Calculations on an oxygen monovacancy neighboring a sulfur atom occupying an oxygen lattice site in monoclinic HfO2 (P2_1/c) with r2SCAN (remark: a level of S_O–v_O may be missing) yield a pairing energy ((S_O–V_O) (q = +4) formed from S_O (q = +2) + V_O (q = +2), positive means attraction) of 0.55 eV, a pairing energy ((S_O–V_O) (q = +2) formed from S_O (q = 0) + V_O (q = +2), positive means attraction) of 1.37 eV, a pairing energy ((S_O–V_O) (q = +1) formed from S_O (q = 0) + V_O (q = +1), positive means attraction) of 0.75 eV, a pairing energy ((S_O–V_O) (q = 0) formed from S_O (q = 0) + V_O (q = 0), positive means attraction) of 0.34 eV and a pairing energy ((S_O–V_O) (q = -2) formed from S_O (q = -1) + V_O (q = -1), positive means attraction) of 0.45 eV.
Calculations on Si on Sc's site next to Si on Sc's site in cubic Sc2O3 (Ia-3) with HSE06 yield a pairing energy ((Si_Sc–Si_Sc) (q = +3) formed from Si_Sc (q = +1) + Si_Sc (q = +1) + h⁺, positive means attraction) of 0.65 eV, a pairing energy ((Si_Sc–Si_Sc) (q = +2) formed from Si_Sc (q = +1) + Si_Sc (q = +1), positive means attraction) of 0.22 eV, a pairing energy ((Si_Sc–Si_Sc) (q = 0) formed from Si_Sc (q = -1) + Si_Sc (q = +1), positive means attraction) of 0.58 eV and a pairing energy ((Si_Sc–Si_Sc) (q = -2) formed from Si_Sc (q = -1) + Si_Sc (q = -1), positive means attraction) of 0.55 eV.
With PBE0, we obtain for a lanthanum atom occupying a zirconium lattice site neighboring a calcium atom occupying a zirconium lattice site in monoclinic ZrO2 (P2_1/c) a pairing energy ((Ca_Zr–La_Zr) (q = -3) formed from Ca_Zr (q = -2) + La_Zr (q = -1), positive means attraction) of -0.23 eV.
Calculations on an aluminum monovacancy neighboring a fluorine atom occupying an oxygen lattice site in α-Al2O3 with r2SCAN (remark: the host may rearrange around F_O–v_Al(+1); v_Al can rearrange into a lower defect) yield a pairing energy ((F_O–V_Al) (q = +1) formed from F_O (q = +1) + V_Al (q = 0), positive means attraction) of 1.07 eV.
Calculations on a gallium atom occupying a silicon lattice site neighboring a gallium atom occupying a silicon lattice site in alpha-quartz SiO2 (P3_221) with r2SCAN yield a pairing energy ((Ga_Si–Ga_Si) (q = 0) formed from Ga_Si (q = 0) + Ga_Si (q = 0), positive means attraction) of 0.29 eV, a pairing energy ((Ga_Si–Ga_Si) (q = -1) formed from Ga_Si (q = -1) + Ga_Si (q = 0), positive means attraction) of 0.52 eV and a pairing energy ((Ga_Si–Ga_Si) (q = -2) formed from Ga_Si (q = -1) + Ga_Si (q = -1), positive means attraction) of -1.18 eV.
With HSE06, we obtain for C on N's site next to O on N's site in wurtzite AlN (P63mc) a pairing energy ((C_N–O_N) (q = +2) formed from C_N (q = +1) + O_N (q = +1), positive means attraction) of -0.40 eV, a pairing energy ((C_N–O_N) (q = +1) formed from C_N (q = 0) + O_N (q = +1), positive means attraction) of 0.09 eV, a pairing energy ((C_N–O_N) (q = 0) formed from C_N (q = -1) + O_N (q = +1), positive means attraction) of 0.64 eV and a pairing energy ((C_N–O_N) (q = -2) formed from C_N (q = -1) + O_N (q = -1), positive means attraction) of -0.21 eV.
Calculations on a gallium monovacancy neighboring a tin atom occupying an indium lattice site in InGaZnO4 (P2/m) (an ordered alloy) with HSE06 (remark: the host may rearrange around Sn_In–v_Ga(+1); the host may rearrange around v_Ga(0); v_Ga can rearrange into a lower defect) yield a pairing energy ((Sn_In–V_Ga) (q = +1) formed from Sn_In (q = +1) + V_Ga (q = 0), positive means attraction) of -0.03 eV.
Calculations on an indium monovacancy neighboring a gallium atom occupying an indium lattice site in bixbyite In2O3 with PBE0 yield a pairing energy ((Ga_In–V_In) (q = 0) formed from Ga_In (q = 0) + V_In (q = 0), positive means attraction) of 0.43 eV, a pairing energy ((Ga_In–V_In) (q = -1) formed from Ga_In (q = 0) + V_In (q = -1), positive means attraction) of 0.35 eV and a pairing energy ((Ga_In–V_In) (q = -3) formed from Ga_In (q = 0) + V_In (q = -3), positive means attraction) of 0.02 eV.